formula & space group & method & Fe orbital moment for magnetization along [1 −0.61 −0.61] [μ_B] & Fe orbital moment for magnetization along [0.24 −0.94 1] [μ_B] \\
\hline
FeKRbO3 & P-1 & r2SCAN with spin–orbit coupling & 0.001 & 0.009 \\